Simulation summary

crystal	symmetry	theory	elastic stiffness C16 [GPa]
SrCrO4	I41/a	r²SCAN	-17.1